We ran r2SCAN on orthorhombic BaH2TeO2F4 [Pmn2_1] and found that its conduction-band effective mass is 2.90 m₀.
When monoclinic C14H8N6O2 [P2_1/c] is calculated with r2SCAN+rVV10, the conduction-band effective mass is 7.10 m₀.